CoPd4Sn5 in P4/mmm | MACE-MPA-0 (machine-learned potential) | G<sub>Hill</sub> 11.91 GPa | E<sub>VRH</sub> 34.22 GPa | elastic modulus C<sub>11</sub> 122.4 GPa | elastic modulus C<sub>12</sub> 75.53 GPa | elastic modulus C<sub>13</sub> 75.93 GPa | elastic modulus C<sub>33</sub> 110.0 GPa
TiNbBi in P4/nmm | PET-OMat-S (machine-learned potential) | G<sub>Hill</sub> 60.27 GPa | E<sub>VRH</sub> 153.9 GPa | elastic modulus C<sub>11</sub> 183.8 GPa | elastic modulus C<sub>12</sub> 95.84 GPa | elastic modulus C<sub>13</sub> 66.42 GPa | elastic modulus C<sub>33</sub> 208.1 GPa
ordered Sn<sub>0.25</sub>Si<sub>0.75</sub>S<sub>2</sub> in C2, no. 5 | MACE-MPA-0 (machine-learned potential) | G<sub>Hill</sub> 15.17 GPa | E<sub>VRH</sub> 37.58 GPa | VRH Poisson's ratio 0.239 | longitudinal acoustic velocity (polycrystalline average) 4.154 km/s | polycrystalline shear wave velocity 2.433 km/s | Debye temperature from elastic constants 275.4 K
Ta<sub>3</sub>CdN in Cmcm, no. 63 | MACE-MPA-0 (machine-learned potential) | G<sub>Hill</sub> 49.12 GPa | E<sub>VRH</sub> 135.5 GPa | VRH Poisson's ratio 0.379 | longitudinal acoustic velocity (polycrystalline average) 4.216 km/s | polycrystalline shear wave velocity 1.861 km/s | Debye temperature from elastic constants 249.9 K